DFT results

| formula | space group | method | remark | alloy formation enthalpy from the Pm parent compounds Cd₃HgSTe₃ and Pb₃HgSTe₃ [meV per atom] |
|---|---|---|---|---|
| CdPb₂HgSTe₃ | Pm | rSCAN | doubtful: the cell and its end members may not have kept one structure | 29.95 |
| Cd₂PbHgSTe₃ | Pm | HSE | doubtful: the cell and its end members may not have kept one structure | 15.02 |